First-principles data

According to r2SCAN+SOC, Au2InSb (No. 11) (remark: doubtful: it includes the strain energy of another functional's geometry) has an E_form of -0.12 eV per atom.